Crystal & System & Method & Remark & Result \\
\hline
amorphous InGaZnO4 & In atom (with a share of the trapped electrons; neighbours O at 2.13, 2.16, 2.16 and 2.37 Å; nearest metal Zn at 2.58 Å; 4.56 Å from the defect) at interstitial H (charge -1; as a hydroxyl; nearest metals Ga at 2.5 Å, Ga at 2.5 Å, Zn at 2.6 Å, Zn at 3.0 Å and In at 3.3 Å) & LAK on r2SCAN geometries & such values missed their lab check, which had only other elements; a learned potential made the glass; it may ionize in a larger cell; metals trap two of the electrons, and in HSE06 such forms are almost never as stable as charge +1; includes a lasting rearrangement of the glass & quadrupole coupling constant C_Q of ¹¹⁵In -249 MHz; quadrupole asymmetry parameter η 0.78 \\
polar orthorhombic (Pca21) ZrO$_2$ with Y on 6.25% of the cation sites and compensating vacancies on 1.56% of the O sites & (111)-oriented film at 0% biaxial strain, single Zr$_{30}$Y$_2$O$_{63}$ special quasirandom structure, lowest unconstrained polarization-switching path found for 32 formula units & r2SCAN+rVV10 & not checked against measurements & ferroelectric switching energy barrier 28.6 meV per formula unit \\
zinc blende gallium arsenide & C replacing Ga (CGa), growth conditions chosen to minimise the dopant's formation energy, chemical potentials of 0 eV (C) and -0.9 eV (Ga) referenced to the elements & r2SCAN with HSE06 band edges & the defect may not keep this charge in a larger cell; not checked against measurements & formation energy in the -2 charge state with the Fermi level at the valence band maximum 7.23 eV \\
fluorinated β-Ga2O3(010), with 2.9 terminal F and 8.7 bridging F per nm² & etch step *GaF3 + HCl(g) → *GaF3-Cl + H (on 1 O) (HCl splitting its H-Cl bond), 1.37 nm² slab model & RPBE//r2SCAN+rVV10 & not checked against measurements; the surface is metastable, as it has a lower form & reactant adsorption energy (negative if bound) -0.02 eV; energy of the same dissociation (from the separated reactants to its lowest product found, which may be bonded otherwise than in the equation) -0.37 eV \\
t-phase Hf$_{0.5}$Zr$_{0.5}$O$_2$ (space group P42/nmc) with 12.5 cation% Y and 6.25 cation% W & fully relaxed, single Hf$_{13}$Zr$_{13}$Y$_4$W$_2$O$_{64}$ SQS & LDA & the same calculation in r2SCAN+rVV10 missed its lab check; the tetragonal cell is distorted, and is tetragonal only on average; the atoms moved further after the cell was relaxed, which leaves some stress & direction-averaged clamped-strain static permittivity 31.7; minimum principal static dielectric constant (clamped, constant strain) 24.5; intermediate principal static dielectric constant at constant strain 34.7; maximum principal static dielectric constant, strain-clamped 36.1 \\
α-AlF$_3$(01-12) with one extra AlF$_3$ formula unit & ligand transfer F* + HBr → Br* + HF, which hands Br to the added Al atom (originally bonded to 5 F), A = 1.92 nm² per surface cell & transition-state theory on rev-vdW-DF2//r2SCAN+rVV10 & r2SCAN+rVV10 missed its lab check on barriers; the barrier may be largely the molecule's release from another site & log10 of the rate in s⁻¹ at which a free site reacts over the barrier with the gas at 1 Torr, 150 °C -5.0; log10 of the rate in s⁻¹ at which a free site reacts over the barrier with the gas at 1 Torr, 250 °C -3.6; log10 of the rate in s⁻¹ at which a free site reacts over the barrier with the gas at 1 Torr, 350 °C -2.6; log10 k$_{ads}$→TS (s⁻¹) at 150 °C, adsorbed state as reactant -3.6; log10 k$_{ads}$→TS (s⁻¹) at 250 °C, adsorbed state as reactant -0.3; log10 k$_{ads}$→TS (s⁻¹) at 350 °C, adsorbed state as reactant 1.9 \\
anatase (titanium dioxide) & N replacing O (NO) & HSE06 & an unsure finite-size correction; the host's gap is unsure; not checked against measurements & E(+5/+4) - E$_{VBM}$ 2.05 eV; E$_{CBM}$ - E(+5/+4) 1.63 eV \\
cleavage of RhCl(PF$_3$)* into RhCl* and PF$_3$* on MnP-type RhSi(011) terminated by Si (axis convention b < a < c) & - & RPBE//rev-vdW-DF2 & this method puts whole depositions too far uphill & reaction energy at infinite separation of the adsorbed species 0.51 eV \\